DFT results

Y6Sb5S (C2/m, monoclinic); r²SCAN; average Sb-site bond length (6 nearest neighbors) 3.071 Å
Sb4SSe5 (C2/m, monoclinic); r²SCAN; average Sb-site bond length (6 nearest neighbors) 2.907 Å
Ca2RuSbO6 (C2/m, monoclinic); r²SCAN; average Sb-site bond length (6 nearest neighbors) 1.990 Å
Y6CSb2S3 (C2/m, monoclinic); r²SCAN; average Sb-site bond length (6 nearest neighbors) 3.028 Å
BaLaNiSbO6 (Cm, monoclinic); GGA-PBEsol; average Sb-site bond length (6 nearest neighbors) 2.005 Å